Calculated properties

Calculations on a surface Hf atom (bonded to 5 O, and to Cl of the adsorbate; 0.8 Å below the adsorbate-free surface's top heavy atom; one of 2 alike) beside intact adsorbed TiCl4 on clean m-HfO2(001) (coverage 0.95 per nm²) with r²SCAN on r²SCAN+rVV10 geometries (remark: the surface is metastable, as it has a lower form; at best metastable, as a reacted form is lower) yield a Bader charge on Hf in the ground state of 2.60 e, a final-state Bader charge of Hf, including the core-hole charge of 2.72 e and a range (max − min) of Hf 4f7/2 shifts over like atoms in the initial-state approximation of 0.16 eV.